[r2SCAN meta-GGA] Nb3Au in Pm-3n: elastic shear modulus = 70 GPa, elastic modulus (E) = 187 GPa
[RPBE] NbCuSi2 in P4/nmm, (001) surface (remark: on the Cu side of (001), next to Cu): dissociative adsorption barrier of gas-phase H2 (RPBE) = 0.645 eV, ETS for H2 dissociation in RPBE = 0.64 eV, RPBE dissociative adsorption energy of H2 (adjacent fragments) = 0.07 eV
[r2SCAN meta-GGA] Sc15InTa16O64 (scandium indium tantalum oxide) in C2: density = 6.98 g cm⁻³, energy above the lowest-energy combination of other phases = 1 meV per atom, atomization energy per atom = 7.30 eV per atom
[r2SCAN meta-GGA] Ti6Ni7Ga16N (titanium nickel gallium nitride) in Fm-3m: magnetic moment = 0.00 Bohr magnetons per atom
[r2SCAN meta-GGA] Ta-Nb-Co compound Ta3NbCo2 in Fmm2: density = 13.62 g cm⁻³, energy above the lowest-energy combination of other phases = 1 meV per atom, atomization energy per atom = 6.78 eV per atom, DOS(EF) = 0.80 per eV per atom
[r2SCAN meta-GGA] Ba7Ru4O15Br2 in R-3m: elastic shear modulus = 28 GPa, elastic modulus (E) = 74 GPa
[r2SCAN meta-GGA] Cd2Sn2SbP3 in C2: incompressibility = 58 GPa
[r2SCAN meta-GGA] Ca7Zr4VO16 (calcium zirconium vanadium oxide) in Cm: density = 4.35 g cm⁻³, energy above the lowest-energy combination of other phases = 52 meV per atom, atomization energy per atom = 6.49 eV per atom
[r2SCAN+rVV10] Mg5Te4S in I-4: volume per atom = 30.8 Å3/atom
[HSE06 hybrid DFT] Sb(N3)3 in R-3: calculated minimum direct energy gap = 3.64 eV, calculated SOC-corrected band gap = 3.42 eV
[r2SCAN+rVV10] FeSb2Se4(10-2) in C2/m: surface formation energy = 0.38 J m-2
[r2SCAN meta-GGA] BaHoAgTe3 (barium holmium silver telluride) in Cmcm (remark: another defect is cheaper): minimum anti-site pair energy = 1.82 eV
[HSE06 hybrid DFT] M'-type GdTaO4: calculated minimum direct energy gap = 6.10 eV, calculated SOC-corrected band gap = 5.62 eV
[r2SCAN+U+rVV10] Sr2NiUO6 (strontium nickel uranium oxide) in P21/c: splitting between the spin-up and spin-down valence band maxima = 0.00 eV, splitting between the top two valence bands at the VBM = 0.12 eV
[r2SCAN meta-GGA] Co-Pt compound Co4Pt in I4/m, (231)-oriented surface: surface formation energy = 2.21 J m-2
[HSE06 hybrid DFT] ErV3O9 (erbium vanadium oxide) in C2/c (remark: 4f levels left out): calculated minimum direct energy gap = 4.29 eV